First-principles data

trigonal ordered PtSe1.5Te0.5 [P3m1], +2% uniaxial strain along [1-100]
functional: optB88-vdW
DOS within ~0.2 eV of E_F: 0.304 states/eV per atom
strain-induced change in total energy: 3.040 meV atom⁻¹
longitudinal stress in uniaxial tension (+) or compression (−): 2.095 GPa

CsCl-type CoSi [Pm-3m], -2.25% biaxial strain in the (001) plane
functional: r²SCAN+SOC
DOS within ~0.2 eV of E_F: 0.443 states/eV per atom
largest local magnetic moment (spin contribution): 0.797 μ_B
largest single-atom μ_orb (magnitude): 0.014 μ_B

orthorhombic chromium telluride Cr5Te [Cmmm], at 8 GPa
functional: r2SCAN meta-GGA
DOS within ~0.2 eV of E_F: 0.641 states/eV per atom

orthorhombic ordered Sn0.6Si0.4 [Imm2], +1% uniaxial strain along [010]
functional: DFT (PBEsol)
DOS within ~0.2 eV of E_F: 0.074 states/eV per atom
strain-induced change in total energy: 0.693 meV atom⁻¹
longitudinal stress in uniaxial tension (+) or compression (−): 0.809 GPa

tetragonal V-Ga-Sn compound V4GaSn [P4/mmm], on the lattice of V4GaGe
functional: SCAN
DOS within ~0.2 eV of E_F: 0.599 states/eV per atom

monoclinic zirconium tantalum carbide Zr2TaC2 [C2/c], on the lattice of Ti2TaC2
functional: DFT (PBEsol)
DOS within ~0.2 eV of E_F: 0.424 states/eV per atom

YNiInSi2 [I-4m2]
functional: optB86b-vdW
DOS within ~0.2 eV of E_F: 0.430 states/eV per atom

cubic Ni-V compound NiV [Pm-3m]
functional: r²SCAN+rVV10
DOS within ~0.2 eV of E_F: 1.145 states/eV per atom
average Fermi velocity: 2.956 10⁵ m/s
spin polarisation of the electronic states near the Fermi level: 7.31 %
largest local magnetic moment (spin contribution): 1.567 μ_B

rhombohedral Sc-Rh-In compound Sc2Rh3In2 [R-3m]
functional: DFT (PBEsol)
DOS within ~0.2 eV of E_F: 0.496 states/eV per atom
modulus of rigidity (Hill average): 44.92 GPa
Young's modulus E in the Hill approximation: 120.8 GPa
elastic constant C11: 196.9 GPa
elastic constant C12: 100.1 GPa
elastic constant C13: 89.48 GPa

cubic Sc-Cu compound ScCu5 [F-43m]
functional: HSE06 hybrid DFT
remark: doubtful: the k-mesh, or the interpolation on it, may be too coarse
DOS within ~0.2 eV of E_F: 0.480 states/eV per atom

tetragonal Pb4PBiO [I4mm]
functional: HLE17
DOS within ~0.2 eV of E_F: 0.118 states/eV per atom

trigonal NbWSSe3 [P3m1]
functional: r²SCAN+D3(BJ)
DOS within ~0.2 eV of E_F: 0.445 states/eV per atom

tetragonal Ca-Mg-Ag compound CaMgAg [I4mm]
functional: HSE06 hybrid DFT
remark: doubtful
DOS within ~0.2 eV of E_F: 0.482 states/eV per atom

monoclinic ordered Ge0.25Si0.75 [Cc], +3% uniaxial strain along [100]
functional: DFT (PBEsol)
DOS within ~0.2 eV of E_F: 0.153 states/eV per atom
strain-induced change in total energy: 6.829 meV atom⁻¹
longitudinal stress in uniaxial tension (+) or compression (−): 3.932 GPa

tetragonal strontium gallium phosphide SrGaP [P4/nmm]
functional: DFT-LDA
DOS within ~0.2 eV of E_F: 0.234 states/eV per atom

rhombohedral ordered InP0.25Sb0.75 [R3m], -1.5% biaxial strain in the (0001) plane
functional: optB86b-vdW
DOS within ~0.2 eV of E_F: 0.051 states/eV per atom

orthorhombic scandium gold telluride ScAuTe3 [Cmc2_1]
functional: rVV10
DOS within ~0.2 eV of E_F: 0.532 states/eV per atom

orthorhombic yttrium aluminum silicide Y2AlSi2 [Immm]
functional: HSE12s
DOS within ~0.2 eV of E_F: 0.405 states/eV per atom

CuPbBi [F-43m], at 3 GPa
functional: DFT-LDA
DOS within ~0.2 eV of E_F: 0.304 states/eV per atom
average Fermi velocity: 6.084 10⁵ m/s

tetragonal Ta-Mo compound TaMo4 [I4/mmm]
functional: r²SCAN+SOC
DOS within ~0.2 eV of E_F: 0.397 states/eV per atom

cubic ordered Ta0.5Nb0.5W [Fm-3m]
functional: mBEEF
DOS within ~0.2 eV of E_F: 0.616 states/eV per atom
average Fermi velocity: 7.682 10⁵ m/s

tetragonal Ta-Ru-Rh compound TaRuRh2 [P4/mmm]
functional: DFT (PBEsol)
DOS within ~0.2 eV of E_F: 0.779 states/eV per atom
average Fermi velocity: 4.740 10⁵ m/s
modulus of rigidity (Hill average): 164.6 GPa
Young's modulus E in the Hill approximation: 417.0 GPa
elastic constant C11: 435.4 GPa
elastic constant C12: 241.4 GPa

Mg2Ga3 [R-3m]
functional: r2SCAN meta-GGA
DOS within ~0.2 eV of E_F: 0.294 states/eV per atom

orthorhombic ordered YSb0.2P0.8 [Immm], +2.25% shear strain between [010] and [001]
functional: r2SCAN meta-GGA
DOS within ~0.2 eV of E_F: 0.098 states/eV per atom
strain-induced change in total energy: 1.685 meV atom⁻¹
shear stress τ: 0.980 GPa